Computed values

| compound | symmetry | case | experiment | functional | result |
|---|---|---|---|---|---|
| monoclinic PbGeSi$_{4}$N$_{8}$ | Pm | - | - | HSE06@PBE | theoretical direct band gap 3.029 eV |
| h-WO$_{3}$ | P6/mmm | +2.25% shear strain between [1-100] and [0001] | unstrained WO3 (P21/c): smallest direct gap = 3.5 eV (direct optical gap, photoelectrochemical) | HSE | theoretical direct band gap 2.503 eV; E$_{strained}$ − E$_{unstrained}$ 1.586 meV per atom; shear stress σ$_{s}$ 1.510 GPa |
| rhombohedral AgSbSeS | R3m | - | - | HSE | theoretical direct band gap 1.305 eV; harmonic mean of the directional hole effective masses 0.242 m0 |
| monoclinic Ba$_{2}$P$_{2}$O$_{7}$ | C2/m | - | - | HSE | theoretical direct band gap 6.721 eV; harmonic mean of the directional hole effective masses 2.819 m0; median energy of optical transitions 14.09 eV |